DFT results

BiTe2 (P-3m1), (12-31) surface
functional: r2SCAN+rVV10
remark: perhaps lowered by a distortion
E_surf: 0.28 J/m²

CsBa2TaNb2O10 (No. 123)
functional: r2SCAN meta-GGA
bulk elastic modulus: 96 GPa

LiBa4B3N6 (Im-3m)
functional: DFT (PBEsol)
enthalpy of formation: -1.04 eV atom⁻¹

In2GaAlN4 (I-4)
functional: r2SCAN meta-GGA
mass density: 6.10 g/cm3
E_coh: 4.38 eV atom⁻¹

MoSi (No. 198)
functional: r2SCAN meta-GGA
calculated bandgap: 0.00 eV

SrMn4S5 (No. 166)
functional: r2SCAN+rVV10
average electron effective mass: 0.94 m_0

BiTa3O9 (No. 11)
functional: r2SCAN meta-GGA
mass density: 8.87 g/cm3
energy above the convex hull of competing phases: 11 meV atom⁻¹
E_coh: 6.76 eV atom⁻¹

Mg4Ag11Be (I4/mmm)
functional: r2SCAN meta-GGA
volume per atom: 17.0 Å3/atom

Ta2CdC (No. 164)
functional: DFT (PBEsol)
volume per atom: 15.2 Å3/atom

silver bismuth sulphide (AgBiS2) (No. 164), (0001) surface plane
functional: r2SCAN+rVV10
E_surf: 0.15 J/m²

ThCo3Si2 (No. 191)
functional: r2SCAN meta-GGA
enthalpy of formation: -0.54 eV atom⁻¹

AgSc23Te12S24 (No. 25)
functional: HSEsol
enthalpy of formation: -1.81 eV atom⁻¹